r²SCAN run on Ag2MnS3 (Cc) finished: mean on site force constant (Ag) = 55 N/m, mean on site force constant (Mn) = 173 N/m, mean on site force constant (S) = 101 N/m
r²SCAN+U run on Sr6Mn5O15 (R32) finished: mean on site force constant (Sr) = 103 N/m, mean on site force constant (Mn) = 423 N/m, mean on site force constant (O) = 186 N/m
r²SCAN run on wurtsalt ZnZrN2 finished: mean on site force constant (Zn) = 129 N/m, mean on site force constant (Zr) = 280 N/m, mean on site force constant (N) = 216 N/m
r²SCAN run on Na4RuH6 (R-3c) finished: mean on site force constant (Na) = 45 N/m, mean on site force constant (Ru) = 392 N/m, mean on site force constant (H) = 67 N/m
r²SCAN run on Mn5Si2 (P4_12_12) finished: mean on site force constant (Mn) = 151 N/m, mean on site force constant (Si) = 151 N/m
r²SCAN run on Rb2ZnH4 (Pnma) finished: mean on site force constant (Rb) = 28 N/m, mean on site force constant (Zn) = 171 N/m, mean on site force constant (H) = 58 N/m
r²SCAN run on RbClO4 (Pnma) finished: mean on site force constant (Rb) = 33 N/m, mean on site force constant (Cl) = 1328 N/m, mean on site force constant (O) = 346 N/m
r²SCAN+rVV10 run on Na6SnCl8 (Fm-3m) finished: mean on site force constant (Na) = 35 N/m, mean on site force constant (Sn) = 87 N/m, mean on site force constant (Cl) = 43 N/m